First-principles data

Task: estimate the HSE06 result for a Ga vacancy near the HfO2/GaAs(110) interface (distance 5.0 Å into GaAs from interface 2, (110) lower face of GaAs meeting HfO2, site coordinated by 4 As) (remark: one site in one model; a metastable level; the defect moves or rebonds away from this site; this method missed its lab check).
Answer: (+3/+2) charge transition level above the VBM of GaAs 0.22 eV, trap level (+3/+2) below E_C of GaAs 1.03 eV, trap energy E_T − E_V for the +3/+2 transition, with respect to the a-HfO2 valence band 3.38 eV, E_C − E_t (+3/+2, a-HfO2) 2.17 eV, (+1/0) charge transition level above the VBM of GaAs 0.82 eV and trap level (+1/0) below E_C of GaAs 0.43 eV

Q: What does TASK give for a near-interfacial As vacancy in the Al2O3/GaAs(001) heterostructure (Ga-terminated substrate) (1.7 Å deep in GaAs, measured from interface 1 (upper cation-terminated (001) face of GaAs against Al2O3), 4 Ga neighbours) (remark: one site in one model; the defect moves or rebonds away from this site; includes a wider rearrangement of the stack; not converged with the cell's size; the same calculation in HSE06 missed its lab check)?
A: The (-1/-3) charge transition level above the VBM of GaAs is 0.76 eV.